HSE06 hybrid DFT predicts that C replacing Al (C(Al)) in Al₇BN₈ in Cm, no. 8 (ordered compound, not a random alloy, Wyckoff site 4b, 4 × N at d_avg = 1.90 Å) has a distance between C and its nearest neighbor N in the -3 charge state of 1.29 angstrom and a C off-site displacement, q = -3 of 1.93 angstrom.